chalcopyrite CdSnP2 in I-42d, (110) surface, 6.3 Å film by r2SCAN -> electron affinity (EA) 4.74 eV [observed: CdSnP2 (chalcopyrite, I-42d): electron affinity 4.41 eV]
NaSnP in P6<sub>3</sub>mc, #186, neutral P self-interstitial (P<sub>i</sub>), 24-atom supercell by r2SCAN -> net magnetic moment of the simulation cell (spin only) 1 μ_B, maximum atom-resolved spin moment 0.193 μ_B
ordered PtS<sub>0.5</sub>SeTe<sub>0.5</sub>(0 1 0) in Cm, #8, t<sub>film</sub> = 5.7 Å by PBEsol -> density of electronic states g(E) within roughly 0.2 eV on either side of the Fermi level 0.421 states/eV per atom
CaMgGe(1 1 0) in F-43m, #216, t<sub>film</sub> = 19.2 Å by r2SCAN -> computed smallest valence-to-conduction band gap at the same k-point 0.847 eV
TaNbC(11-20) in P3m1, #156, t<sub>film</sub> = 6.2 Å by PBEsol -> surface energy γ 3.63 J m⁻²
vacancy-ordered double perovskite cesium hexachlorostannate by PBEsol -> heat of formation -1.59 eV atom⁻¹
NbNiAl<sub>2</sub>(1 0 0) in I-4m2, #119, t<sub>film</sub> = 3.8 Å by MACE-MPA-0 (machine-learned potential) -> surface energy γ 1.62 J m⁻²
Li<sub>2</sub>KAgF<sub>4</sub> in I-4, #82 by GW (G0W0 from PBE) -> computed band gap E<sub>g</sub> 5.77 eV